{"compound": "O on C's site with added H near the interface of nitrided SiO2 on the polar faces of 4H-SiC", "system": "6.8 Å into the 4H-SiC from interface 1, the Si face, (0001), of 4H-SiC against nitrided SiO2", "method": "HSE06", "remark": "one site in one model; the passivant doesn't stay bonded at the defect; this method missed its lab check", "isotropic Si-29 hyperfine coupling of the atom with the most spin (charge state 0) [MHz]": -424.0}
{"compound": "TiSi2", "space_group": "Fddd", "system": "randomly placed F atoms on Si sites, 11.9 per 100 lattice sites, or 18% of the Si sites, atoms at rest, averaged over directions", "method": "LDA + Kubo-Greenwood on PBEsol geometries", "remark": "the lattice partly rebuilt itself on relaxing", "residual resistivity [μΩ cm]": 182, "residual resistivity per defect concentration [μΩ cm per % of sites]": 15}
{"compound": "the gas-phase abstraction ScCp2Cl + SiCl3 → ScCp2 + SiCl4", "method": "ωB97M-V//ωB97X-D3(BJ)", "remark": "this method missed its lab check on transition metals' reaction enthalpies", "reaction enthalpy at 298 K [kJ/mol]": 16.3, "Gibbs energy of reaction at 100 °C and 1 bar [kJ/mol]": 23.5, "Gibbs energy of reaction at 200 °C and 1 bar [kJ/mol]": 26.0, "Gibbs energy of reaction at 300 °C and 1 bar [kJ/mol]": 28.5, "Gibbs energy of reaction at 400 °C and 1 bar [kJ/mol]": 31.1}
{"compound": "shorted metal/Al0.67Sc0.33N/metal structure ((0001)-oriented wurtzite film, Ru(0001) electrodes)", "system": "8 cation planes thick, ordered alloy with zigzag chains of the rarer cation, hcp Ru strained to fit the film, abrupt single-domain model, with 1/3 N removed for each outermost cation at its top interface, polarized toward the top interface", "method": "HSE06 band edges on the r2SCAN+rVV10 line-up", "remark": "this method missed its lab check", "electron barrier (interface that the polarization points away from) [eV]": 1.71, "electron barrier (interface that the polarization points toward) [eV]": 1.18, "hole barrier (interface that the polarization points away from) [eV]": 2.40, "hole barrier (interface that the polarization points toward) [eV]": 2.93}
{"compound": "GaP", "space_group": "F-43m", "system": "interstitial Li at the Ga core of the 30° Shockley partial, Burgers vector 1/6⟨112⟩, line along ⟨110⟩, glide plane (111), core structure: glide set, with its core atoms paired along the line, one defect per 15.4 Å of line", "method": "HSE06 on r2SCAN geometries", "remark": "the same calculation in r2SCAN missed its lab check in Si; includes the potential of a charged line, which depends on the cell", "binding energy to the dislocation (positive if they attract, charge +1) [eV]": 0.76}
{"compound": "zinc-blende GaAs", "space_group": "F-43m", "system": "S on As's site next to interstitial H, charge +1, spin 1/2, about C3v symmetry, nucleus: As with 4 Ga at 2.44 to 2.45 Å, 8.52 Å from the atom with the most spin, mean of 3 alike", "method": "DD-PBE0 on HSE06 geometries", "remark": "this charge is never the stable one; rough, as it's sensitive to the k-mesh", "quadrupole coupling eQVzz/h of ⁷⁵As [MHz]": -5.34}
{"compound": "reaction Ti(N(CH3)2)2Cl2(g) + 2 (CH3)2NNH2(g) → TiN(s) + 4 CH3NCH2(g) + 2 H2(g) + 1/6 N2(g) + 2 HCl(g) + 2/3 NH3(g)", "method": "RPBE//rev-vdW-DF2", "remark": "this method missed its lab check, putting depositions too far uphill", "electronic reaction energy [eV]": 2.45, "reaction free energy with each gas at 1 bar (200 °C) [eV]": -2.35, "reaction free energy with each gas at 1 bar (300 °C) [eV]": -3.15, "reaction free energy with each gas at 1 bar (400 °C) [eV]": -3.95}
{"compound": "gaseous SbH2(OSiMe3)", "system": "name: dihydrido(trimethylsiloxo)antimony", "method": "binary-encounter-Bethe (BEB) theory on Hartree-Fock orbitals with an ωB97M-V threshold", "remark": "not checked against measurements", "electron-impact ionization rate coefficient (Maxwellian electrons, kT = 2 eV) [m³/s]": 4.1e-16, "electron-impact ionization rate coefficient (Maxwellian electrons, kT = 3 eV) [m³/s]": 3.4e-15, "electron-impact ionization rate coefficient (Maxwellian electrons, kT = 5 eV) [m³/s]": 2.3e-14, "electron-impact ionization rate coefficient (Maxwellian electrons, kT = 10 eV) [m³/s]": 1.2e-13}
{"compound": "amorphous In-Ga oxide (In:Ga = 1:5)", "system": "O atom (bonded to 3 Ga; to 4 Ga without the defect; 3.40 Å from the defect) at interstitial H (charge -1; as a hydroxyl; nearest metals Ga at 2.3 Å, Ga at 2.8 Å, Ga at 2.8 Å, Ga at 2.8 Å and Ga at 3.2 Å)", "method": "r2SCAN", "remark": "not checked against measurements; a learned potential made the glass; the structure isn't a minimum in HSE06; metals trap two of the electrons, and in HSE06 such forms are almost never as stable as charge +1; without the cell's charged background, about 0.2 eV higher per unit of positive charge; with the core hole its sign may differ", "initial-state O 1s binding-energy shift (relative to its element's mean in the defect-free film) [eV]": -0.39, "initial-state O 1s binding-energy shift (relative to the same atom without the defect) [eV]": -0.32}
{"compound": "hydroxylated MgO(111) surface (13.1 bridging OH/nm²)", "system": "band of the antisymmetric Hf-N stretch of N bonded to two C and Hf (mixed with the rock of CH3 bonded to N; one mode per cell) at the reacting site after the step O-H* + Hf(NMe2)4 → O-Hf(NMe2)3* + HNMe2, 0.9 nm² cell", "method": "r2SCAN+rVV10", "remark": "the product may have lower forms", "mean length of the stretching bonds [Å]": 2.120, "Cartesian force constant between the bond's two atoms (along the bond) [eV/Å²]": 11.0, "share of the named motion in the band [%]": 27}
{"compound": "InGaZnO4 (amorphous, low density, 4.75 g/cm³)", "system": "In atom (with a share of the trapped electrons; neighbours O at 2.12, 2.17 and 2.22 Å; H at 2.22 Å; nearest metal In at 2.92 Å; 1.65 Å from the defect) at an O vacancy holding one H (charge -1; as H on metal; the missing O was bonded to 3 In; nearest metals In at 1.7 Å, In at 1.7 Å, In at 2.2 Å, Zn at 3.1 Å and Zn at 3.3 Å)", "method": "LAK on r2SCAN geometries", "remark": "such values missed their lab check, which had only other elements; a learned potential made the glass; it may ionize in a larger cell; metals trap two of the electrons, and in HSE06 such forms are almost never as stable as charge +1; the sign means little, as η is near 1", "quadrupole coupling C_Q of ¹¹⁵In [MHz]": -317, "field-gradient asymmetry η": 0.90}
{"compound": "Li and Si co-doped wurtzite GaN (2.08% and 4.17% of cation sites, respectively)", "system": "stress-free, one quasi-random Ga45Si2LiN48 cell, uniform polarization reversal through the layered hexagonal structure", "method": "r2SCAN+rVV10", "remark": "not checked against measurements", "switching barrier [meV per formula unit]": 471.3, "energy of the reversed state relative to the start, with the dopants left in place [meV per formula unit]": -0.1, "spontaneous polarization (half the charge switched along c) [μC/cm²]": 134.9}
{"compound": "CH3CH2OH* → CH3CH2O* + H* on Ru(0001) precovered with 9.8 O/nm²", "system": "1.02 nm² cell", "method": "harmonic transition-state theory on RPBE//rev-vdW-DF2", "log10 of the forward rate constant in s⁻¹ (200 °C)": 2.1, "log10 of the forward rate constant in s⁻¹ (300 °C)": 4.0, "log10 of the forward rate constant in s⁻¹ (400 °C)": 5.4, "log10 of the backward rate constant in s⁻¹ (300 °C, per site at unit coverages)": 8.3}
{"compound": "fluorine-on-oxygen substitutional defect in amorphous indium-gallium-zinc oxide (In:Ga:Zn molar ratio of 1:2:1)", "system": "mean over sites", "method": "DD-PBE0", "remark": "a learned potential made the glass; not checked against measurements; some of its traps are shallow in r2SCAN, and may ionise in a larger cell", "transition level below conduction band (+1/-1) [eV]": -0.13}
{"compound": "phosphosilicate glass with one P to eight Si (modelled as Si32P4O74)", "system": "reaction P=O + HCl → P(Cl)-OH of one molecule with one P=O bond, at one 1.45 Å bond picked for a low transition state and for a low product, with the attacked P bonded to 4 O, and the double bond's O to 1 P", "method": "rev-vdW-DF2 on r2SCAN+rVV10 geometries", "remark": "barely checked against measurements; the glass is a bond-switching model; probably about 0.2 eV too low, to judge by coupled cluster on molecules; a higher saddle may lie on the way", "transition-state energy (relative to the free gas and the empty glass) [eV]": 0.96, "activation barrier (from the molecule's lowest state beside the bond) [eV]": 0.05}
{"compound": "TiO2 in the rutile structure with La on 2 of the Ti sites and Li on 2 of the interstitial sites in 8 formula units", "system": "lowest arrangement found, stress-free, space group P1", "method": "PBEsol", "remark": "not checked against measurements; the rutile cell is partly reconstructed", "lowest zone-center optical phonon (26-atom cell, no LO-TO splitting) [cm-1]": 90, "highest zone-center optical phonon (26-atom cell, no LO-TO splitting) [cm-1]": 840}